We ran revPBE on Bi₃(TeO₆)(BO₃) (space group P6₃) and found that its calculated band gap is 2.74 eV.